Calculated properties

SrMnGe in P4/nmm / r²SCAN / theoretical smallest direct band-gap energy Eg,dir 0.15 eV
BaCa7Hf12O32 in Cm / r²SCAN / G 52 GPa / E-modulus 136 GPa
half-Heusler CoNbSb(210) surface / r²SCAN / surface energy σ 1.34 J/m^2
Zr4HfO in C2/c, monoclinic, point defect B_i / r²SCAN / binding energy of a single interstitial B atom 0.80 eV / ΔV on adding one B atom 9.0 Å³ / net cell magnetic moment change ΔM for one added B atom 0.00 Bohr magnetons
Cr8Mg3AgF48 in P-1, triclinic / r2SCAN+U+rVV10 / G 16 GPa / E-modulus 40 GPa
MoNbB(001) surface in Cmcm, orthorhombic / r²SCAN / WF 3.76 eV
CaZnO2 in P4/mmm / r²SCAN / crystal density 4.84 g/cm³ / energy relative to competing phases 163 meV/atom / cohesive energy per atom 4.56 eV/atom
Cd2ZnS3 in Imm2, (132) surface / r2SCAN+rVV10 / surface energy σ 0.61 J/m^2
MoRb2O4(11-1) surface in C2/m, monoclinic / r2SCAN+rVV10 / surface energy σ 0.35 J/m^2
AlZnSbTe in R3m, rhombohedral / G0W0@r2SCAN (with r2SCAN's spin-orbit coupling added) / smallest direct bandgap in single-shot GW (G₀W₀) with spin–orbit effects 2.07 eV / theoretical difference between the direct and fundamental band gaps (G0W0+SOC) 0.00 eV
ZrNF in P21/m / optB86b-vdW / net magnetization 0.00 μB/atom
ordered MgTe0.25Se0.75 in P-43m, cubic / r2SCAN+rVV10 / net magnetization 0.00 μB/atom